Calculated properties

When Sb on N's site in beta-Si3N4 [P63/m] (charge -3, spin 1/2, on the N site with 3 Si at a mean 1.74 Å, about C1 symmetry, nucleus: Sb with 3 Si at 2.39 to 2.69 Å, part of the defect and with the most spin) is calculated with PBEsol on HSE06 geometries (remark: this charge is never the stable one; the isotropic part lacks core polarization; in a test radical the isotropic part was over 25% off the all-electron value), the A_iso(¹²¹Sb) is -54.5 MHz and the axial component (A∥ − A_iso)/2 of the antimony-121 hyperfine tensor is 244 MHz.